Simulation summary

- the gas-phase dissociative electron attachment e⁻ + HfBr(NMe2)2 → Hf(NMe2)2⁻ + Br: ωB97M-V//ωB97X-D3(BJ) (remark: not checked against measurements) thermochemical threshold energy at 0 K 4.48 eV